{"compound": "CuAu-ordered Al0.5Ga0.5As", "space_group": "P-4m2", "method": "HSE06 hybrid DFT", "remark": "doubtful: it includes the strain energy of another functional's geometry", "enthalpy of mixing ΔH_mix from the F-43m end members AlAs and GaAs [meV per atom]": 2.671}